Calculated properties

r²SCAN+rVV10 predicts that triclinic C28H26Cu2N6S4 (P-1) has a mean atomic volume of 10 Å³ per atom.

r²SCAN gives tetragonal Mo5V2Ti (I4/mmm) an orbital-resolved DOS at E_F for Ti 3d (eV⁻¹ per Ti atom) of 0.69, an orbital-resolved DOS at E_F for V 3d (eV⁻¹ per V atom) of 0.68 and an orbital-resolved DOS at E_F for Mo 4d (eV⁻¹ per Mo atom) of 0.51.

r²SCAN+rVV10 predicts that orthorhombic TaCu2CsS4 (Ama2) has a mean atoms-in-molecules (AIM) basin volume for Cs of 37.1 Å³, a mean atoms-in-molecules (AIM) basin volume for Cu of 13.7 Å³, a mean atoms-in-molecules (AIM) basin volume for Ta of 13.7 Å³ and a mean atoms-in-molecules (AIM) basin volume for S of 29.8 Å³.

r²SCAN+U+rVV10 predicts that orthorhombic copper germanate has a principal component of the electric field gradient at the copper site of -13.9 ×10²¹ V/m², an electric field gradient asymmetry η at the copper nucleus of 0.16, a Cu quadrupolar coupling constant C_Q (absolute value) of 74.1 MHz, a frequency of the uppermost Cu NQR line of 37.2 MHz, a principal component of the electric field gradient at the germanium site of -3.94 ×10²¹ V/m² and an electric field gradient asymmetry η at the germanium nucleus of 0.02.

r²SCAN predicts that triclinic Cd2V2O7 (cadmium pyrovanadate) (P-1) has a calculated a_V (lowest direct gap) of -1.24 eV and a B of 109 GPa.

r²SCAN predicts that hexagonal GaInO3 (P63/mmc) has a m*_DOS (electrons) of 0.23 m₀, an effective density of states in the conduction band at 300 K of 2.7e+18 cm⁻³, an energy of the next conduction band above the lowest one of 1.92 eV, a m_h of 2.6 m₀, a hole density-of-states effective mass of 7.8 m₀ and a N_v at 300 K of 5.4e+20 cm⁻³.

r²SCAN predicts that orthorhombic ZnNiTa (Pmma) has an unscreened plasma energy of the conduction electrons of 4.32 eV, a minimum unscreened plasma energy over polarizations of 2.23 eV, a lowest volume plasmon energy E_p of 16.99 eV, an absorptance averaged over the solar spectrum in the opaque limit of 41 %, a fraction of daylight transmitted by a 10-nm-thick film of 19 % and a hyperbolic spectral bandwidth Δ(ħω) of 0.00 eV.

r²SCAN gives hexagonal Zr5Si3Bi (P63/mcm) an Im ε_inter at ħω = 3 eV of 18 and an Im ε_inter at ħω = 5 eV of 12.